First-principles data

compound; symmetry; system; method; remark; result
TiSi2; Fddd; Se on Si's site at the stacking fault on (001), with a shift of 1/4[110], axes b < a < c; RPBE on r2SCAN geometries; not checked against measurements; E_seg at the site nearest the fault plane, negative for binding -0.178 eV
Cu; Fm-3m; Re on Cu's site at the intrinsic stacking fault on (111); PBEsol on r2SCAN geometries; not checked against measurements; "E_seg at the site nearest the fault plane, negative for binding 0.065 eV; segregation energy at the lowest-energy site near the fault (negative = bound) -0.017 eV"
ZnSe (zinc selenide); F-43m, No. 216; Mg substituting for Zn at an intrinsic stacking fault (ISF) on (111), q = 0; DFT-r2SCAN; not checked against measurements; "E_seg at the site nearest the fault plane, negative for binding -0.025 eV; Δγ per 1% of sites (dilute random solution estimate) -0.5 mJ/m²"
NiAl; Pm-3m; Ga on Ni's site at the antiphase boundary on (112), with a shift of 1/2[11-1]; PBEsol on r2SCAN geometries; not checked against measurements; E_seg at the site nearest the fault plane, negative for binding -0.940 eV